Au2GaAlO4 in P-6m2 was studied in PBEsol, where its G_Hill equals 66.67 GPa, its VRH-averaged elastic modulus E equals 178.3 GPa, its elastic constant C11 equals 282.7 GPa, its elastic constant C12 equals 102.5 GPa, its elastic constant C13 equals 110.7 GPa and its elastic constant C33 equals 481.7 GPa.
Cu₂Al₂SO₃ in Pm, monoclinic was studied in PBEsol, where its G_Hill equals 39.76 GPa, its VRH-averaged elastic modulus E equals 108.8 GPa, its highest Γ-point phonon frequency of the simulation cell equals 645.8 1/cm, its ν_VRH equals 0.368, its polycrystalline P-wave velocity equals 6.257 km s⁻¹ and its transverse sound velocity vt of the polycrystalline aggregate equals 2.856 km s⁻¹.
Within optPBE-vdW, KLaO₂ in P6₃/mmc, hexagonal is found to have a G_Hill of 33.16 GPa, a VRH-averaged elastic modulus E of 85.40 GPa, an elastic constant C11 of 153.6 GPa, an elastic constant C12 of 54.94 GPa and an elastic constant C13 of 27.08 GPa.
W2NbIr in Ama2 was studied in PET-OMAD-S (machine-learned potential), where its G_Hill equals 112.6 GPa, its VRH-averaged elastic modulus E equals 297.8 GPa, its ν_VRH equals 0.322, its polycrystalline P-wave velocity equals 5.001 km s⁻¹, its transverse sound velocity vt of the polycrystalline aggregate equals 2.560 km s⁻¹ and its Debye temperature from elastic wave velocities equals 340.4 K.